CdMg2SeTe2 (P3m1)
functional: PBEsol
B0: 41 GPa

Ru₂NbN₂ (R3m), on the lattice of Hf2NbN2
functional: PBE
mean nearest-neighbour distance: 2.099 Å
mean first-shell distance ⟨R⟩ for the Ru site: 2.461 Å

bismuth telluride (Bi₂Te₃) (R3̄m), +2.4% biaxial strain in the (0001) plane, other dimensions held
functional: PBE+D3(BJ)
mean nearest-neighbour distance: 3.134 Å
shortest Te–neighbor distance in the first coordination shell: 3.097 Å
maximum first-shell bond length around tellurium: 3.279 Å

Y2V2O3S3 (P-4m2)
functional: PBEsol
E_f: -1.97 eV per atom